DFT results

With PBEsol, we obtain for ordered Cd0.8Zn0.2S0.8Se0.2 (space group R3m, rhombohedral) (+1.2% biaxial strain parallel to (0001)) a softest optical mode frequency at q = 0 (negative if unstable) of 29.36 1/cm.
With r2SCAN, we obtain for Nb5In3 (space group Cmmm) a softest optical mode frequency at q = 0 (negative if unstable) of 107.3 1/cm.